Calculated properties

With r2SCAN meta-GGA, we obtain for the La-Au-In compound LaAu2In in Pmmn a formation energy of -0.8 eV per atom.
Calculations on K2AuAt in P21/m with r2SCAN+rVV10 yield a formation energy of -0.8 eV per atom.